First-principles data

LaVP2 [C2/c] was studied in r2SCAN+rVV10, where its volume equals 20.6 Å³/atom.
Within DFT (r2SCAN), Mn2Si3O8 [P2221, no. 17] is found to have a volume of 13.6 Å³/atom.
Within r2SCAN+rVV10, YC [P-6m2] is found to have a volume of 16.3 Å³/atom.
Within DFT (r2SCAN), Ni5Sc3La2 [Pmm2, no. 25] is found to have a volume of 18.3 Å³/atom.
Bi2Ag2O3 [P2, no. 3] was studied in r2SCAN+rVV10, where its volume equals 17.6 Å³/atom.
SiTeO5 [Pnma, no. 62] was studied in r2SCAN+rVV10, where its volume equals 12.0 Å³/atom.
Within DFT (r2SCAN), Zn2HfO4 [C2/m] is found to have a volume of 11.7 Å³/atom.
Within r2SCAN+rVV10, Fe3Mn4Sb3 [P-3m1, no. 164] is found to have a volume of 17.6 Å³/atom.
Within DFT (r2SCAN), W4Ti3C5 [R-3m, no. 166] is found to have a volume of 11.2 Å³/atom.
Within r2SCAN+U+rVV10, Ti2BiO5 [P4/mmm, no. 123] is found to have a volume of 14.3 Å³/atom.
AuPd2Fe [P4/mmm, no. 123] was studied in DFT (r2SCAN), where its volume equals 15.1 Å³/atom.
Within DFT (r2SCAN), CuLa2SrO5 [C2/m, no. 12] is found to have a volume of 15.8 Å³/atom.